m-HfO2, Ba dopant on a Hf site paired with interstitial H, net spin 1 μB at charge 0 and 0 μB at charge -1, in a metastable form at charge -1 | DD-r²SCAN (remark: one charge is never the lowest (negative U); such values missed their lab check) | vertical emission energy for radiative electron capture at charge state 0: 3.03 eV | vertical photoionization energy for electron emission from charge state -1: 6.05 eV
diamond cubic Si in Fd-3m, Al on Si's site next to interstitial O, net spin 1 μB at charge 0 and 0 μB at charge -1 | HSE06 (remark: one charge is never the lowest (negative U); such energies were too low in their lab check) | vertical emission energy for radiative electron capture at charge state 0: 0.68 eV | vertical photoionization energy for hole emission from charge state 0: 0.46 eV
alpha-Al2O3 in R-3c, interstitial W, net spin 0 μB at charge +6 and 1 μB at charge +5, in a metastable form at charge +5 | DD-r²SCAN (remark: the same atoms are lower as another defect; one charge is never the lowest (negative U); an unsure charge correction; such values missed their lab check) | vertical emission energy for radiative electron capture at charge state +6: 7.86 eV | vertical photoionization energy for hole emission from charge state +6: 2.29 eV
ZrHfO4 in Pc, oxygen–zirconium divacancy, on the O site with 1 Hf + 2 Zr neighbours at a mean 2.11 Å, net spin 1 μB at charge -1 and 0 μB at charge -2 | HISS (remark: one charge is never the lowest (negative U); such values missed their lab check) | vertical emission energy for radiative electron capture at charge state -1: 2.93 eV | vertical photoionization energy for electron emission from charge state -2: 6.07 eV
4H-SiC in P63mc, interstitial C next to interstitial C, net spin 0 μB at charge +2 and 1 μB at charge +1 | DD-r²SCAN (remark: such values missed their lab check) | vertical emission energy for radiative electron capture at charge state +2: 2.45 eV | vertical photoionization energy for hole emission from charge state +2: 1.05 eV
monoclinic ZrO2 in P21/c, Cu dopant on a Zr site, net spin 1 μB at charge 0 and 0 μB at charge -1 | DD-r²SCAN (remark: the spin is unsure; a lower electronic state was found; the host also self-traps holes; such values missed their lab check) | vertical transition energy for radiative hole capture, initial charge state -1: 0.20 eV | vertical photoionization energy for hole emission from charge state 0: 3.01 eV
low quartz (SiO2), F dopant on an O site paired with an O vacancy defect, net spin 1 μB at charge +2 and 0 μB at charge +1, in a metastable form at charge +2 | DD-r²SCAN (remark: one charge is never the lowest (negative U); the pair isn't bound at some charges; such values missed their lab check) | vertical emission energy for radiative electron capture at charge state +2: 5.51 eV | vertical photoionization energy for hole emission from charge state +2: 5.07 eV
beta-Si3N4 in P63/m, C dopant on a Si site paired with a Ti dopant on a Si site, net spin 0 μB at charge 0 and 1 μB at charge -1, in a metastable form at charge -1 | HISS (remark: such values missed their lab check) | vertical emission energy for radiative electron capture at charge state 0: 2.10 eV | vertical photoionization energy for electron emission from charge state -1: 3.79 eV | vertical transition energy for radiative hole capture, initial charge state -1: 2.83 eV | vertical photoionization energy for hole emission from charge state 0: 4.53 eV
rutile GeO2, Zn dopant on a Ge site, net spin 1 μB at charge -1 and 0 μB at charge -2 | HISS (remark: such values missed their lab check) | vertical emission energy for radiative electron capture at charge state -1: 2.93 eV | vertical photoionization energy for electron emission from charge state -2: 4.53 eV | vertical transition energy for radiative hole capture, initial charge state -2: 0.51 eV | vertical photoionization energy for hole emission from charge state -1: 2.11 eV
β-Ga2O3 in C2/m, Co dopant on a Ga site, on the Ga site with 6 O neighbours at a mean 2.00 Å, net spin 0 μB at charge 0 and 1 μB at charge -1, in a metastable form at charge -1 | DD-r²SCAN (remark: the spin is unsure; a lower electronic state was found; such values missed their lab check) | vertical emission energy for radiative electron capture at charge state 0: 0.47 eV | vertical photoionization energy for electron emission from charge state -1: 3.48 eV